Computed values

According to hybrid DFT (HSE06), a neutral S vacancy (V_S) in tetragonal Li5PS in P4/mmm (56-site supercell, all Δμ = 0 relative to the elemental phases) (remark: doubtful: it includes the strain energy of another functional's geometry) has a defect formation energy of 4.67 eV.
According to vdW-DF-C09, a neutral Nb vacancy (V_Nb) (site 2 of 2) in monoclinic Nb2ZrMgO8 in P2 (48-site supercell, all Δμ = 0 relative to the elemental phases) (remark: doubtful: it includes the strain energy of another functional's geometry) has a defect formation energy of 17.81 eV.
At the optB88-vdW level, the neutral H interstitial (H_i) in orthorhombic Pb8S5Se3 in Pmm2 (32-site supercell, all Δμ = 0 relative to the elemental phases) (remark: doubtful: it includes the strain energy of another functional's geometry) shows a defect formation energy of 1.25 eV.
According to MS1, a neutral Ta-on-Sn antisite (Ta_Sn) in trigonal Pt2Sn2TaSe10 in P-3m1 (45-site supercell, all Δμ = 0 relative to the elemental phases) (remark: doubtful: it includes the strain energy of another functional's geometry) has a defect formation energy of -1.05 eV.
At the hybrid DFT (HSE06) level, a neutral Sc vacancy (V_Sc) in cubic PtFeSc2 in Fm-3m (32-site supercell, all Δμ = 0 relative to the elemental phases) (remark: doubtful: it includes the strain energy of another functional's geometry) shows a defect formation energy of 4.40 eV.
According to DFT-PBEsol, a neutral C-on-N antisite (C_N) in rhombohedral NbTi4C3N2 in R-3m (40-site supercell, all Δμ = 0 relative to the elemental phases) has a defect formation energy of 1.95 eV.
At the DFT-PBEsol level, a neutral In vacancy (V_In) (site 4 of 4) in tetragonal BiSn2In9 in P4/mmm (24-site supercell, all Δμ = 0 relative to the elemental phases) shows a defect formation energy of 0.41 eV.
At the vdW-DF2 level, a neutral Mg vacancy (V_Mg) in triclinic ZnCd2MgO4 in P1 (32-site supercell, all Δμ = 0 relative to the elemental phases) (remark: doubtful: it includes the strain energy of another functional's geometry) shows a defect formation energy of 8.84 eV.
According to optB88-vdW, a neutral Sn self-interstitial (Sn_i) in monoclinic SnPb3S4 in Pm (32-site supercell, all Δμ = 0 relative to the elemental phases) (remark: doubtful: it includes the strain energy of another functional's geometry) has a defect formation energy of 2.19 eV.
According to mBEEF, a neutral Ni-on-Ta antisite in TaNi7 in Fm-3m (32-atom cell, Ta-rich) (remark: doubtful: it includes the strain energy of another functional's geometry) has a defect formation energy of 1.22 eV.
At the PET-OMat-S (machine-learned potential) level, a neutral In vacancy (V_In) (site 1 of 2) in monoclinic In2KCsI4 in P2/m (32-site supercell, all Δμ = 0 relative to the elemental phases) shows a defect formation energy of 0.36 eV.
According to DFT-PBEsol, a neutral Cr vacancy in CrAsSe in P213 (24-atom cell, from the pure elements) has a defect formation energy of 2.20 eV.
According to MACE-MPA-0 (machine-learned potential), a neutral Al vacancy (site 1 of 2) in Ba2RuAlO6 in R-3m (40-atom cell, from the pure elements) (remark: not the ground state) has a defect formation energy of 7.36 eV.
At the optB88-vdW level, a neutral N vacancy (V_N) (site 1 of 3) in triclinic Zr7C2N5 in P-1 (28-site supercell, all Δμ = 0 relative to the elemental phases) (remark: doubtful: it includes the strain energy of another functional's geometry) shows a defect formation energy of 3.98 eV.
According to hybrid DFT (HSE06), a neutral Te self-interstitial (Te_i) in trigonal MnMgTeO6 in P312 (27-site supercell, all Δμ = 0 relative to the elemental phases) (remark: not the ground state; doubtful: it includes the strain energy of another functional's geometry) has a defect formation energy of 6.60 eV.
According to PET-OMat-S (machine-learned potential), a neutral N-on-C antisite (next to 3 Hf and 3 V) in Hf5VC2N4 in P3m1 (48-atom cell, from the pure elements) has a defect formation energy of -1.53 eV.